| Formula | System | Method | Remark | ⁶⁹Ga isotropic hyperfine coupling [MHz] | Axial hyperfine coupling constant b of ⁶⁹Ga (with A∥ = a + 2b) [MHz] |
|---|---|---|---|---|---|
| α-GaN | Mg-Mg pair (Mg_Ga–Mg_Ga), charge -1, spin 1/2, about Cs symmetry, nucleus: Ga with 4 N at 1.92 to 1.97 Å, 4.53 Å from the atom with the most spin, mean of 2 alike | PBEsol on HSE06 geometries | the isotropic part lacks core polarization | -14.0 | 1.34 |